Simulation summary

| Crystal | Space group | System | Functional | Energy difference ΔE with respect to the unstrained lattice [meV atom⁻¹] | Average in-plane stress (tensile positive) [GPa] |
|---|---|---|---|---|---|
| ordered In0.8Ga0.2As0.6Sb0.4 | No. 160 | +1.5% (11-20) biaxial strain | SOGGA | 3.593 | 1.326 |